Simulation summary

Task: estimate the r2SCAN+rVV10 result for the point defect Pb$_{Sc}$ in thortveitite-type scandium digermanate in C2/m, no. 12 (on 1 of 6 sublattice sites).
Answer: substitutional energy 7.36 eV

Task: estimate the r2SCAN meta-GGA result for the (100) surface of BrK$_3$O in P4/mbm, no. 127 (7.3 Å slab).
Answer: computed minimum direct band gap 1.361 eV

Task: estimate the r2SCAN+D3(BJ) result for the neutral point defect W$_{Te}$ (site 3 of 3) in MoS$_5$Te$_3$W$_3$ in Cm, no. 8 (periodic cell with 24 atoms).
Answer: average outward displacement of the defect's nearest neighbors -0.150 angstrom and largest displacement magnitude among host-lattice atoms 0.160 angstrom

Q: What does r2SCAN meta-GGA give for In substituting for Ga (4-fold site) in Ca2Ag4ZnGa3 in C222 (1 in 9)?
A: The electronic density of states near the Fermi level (within about 0.4 eV) is 0.443 states/eV per atom.

Task: estimate the DFT (PBEsol) result for the (010) surface of Mo2Co3Si4 in Imm2 (11.6 Å film).
Answer: E$_{vac}$ − E$_F$ 4.68 eV

Q: What does TM give for the neutral point defect V$_{Sn}$ (4-fold site) in Ag$_6$Sn$_5$ in C2/m, no. 12 (periodic cell with 33 atoms)?
A: The electronic density of states near the Fermi level (within about 0.4 eV) is 0.361 states/eV per atom.

Task: estimate the DFT (PBEsol) result for the (100) surface of CoCu$_2$Pt in I4/mmm, no. 139 (3.6 Å slab).
Answer: E$_{surf}$ 2.12 J m⁻²

Q: What does AM05 give for the point defect Ir$_{Rh}$ in CaNRh in P4$_2$/mmc, no. 131 (on 1 of 8 sublattice sites) (remark: doubtful: it includes the strain energy of another functional's geometry)?
A: The substitutional energy is 0.01 eV.